DFT results

1. ErTiGe (P4/nmm), (001) surface, 7.6 Å film: r²SCAN electronic DOS in a window of about ±0.2 eV centered on the Fermi energy 2.001 states/eV per atom, spin polarization near the Fermi level -88.79 %, largest atomic spin magnetic moment 2.590 μB